Calculated properties

Formula; Symmetry; Functional; Absorption of a small sphere in water (400 to 700 nm) [μm²/μm³]; Absorption of a small sphere in water (700 to 1350 nm) [μm²/μm³]
Sn4Pd3Ca2; Cmce; r²SCAN; 25; 4.9
Pt8SrBaB2; P6/mmm; r²SCAN; 17; 5.0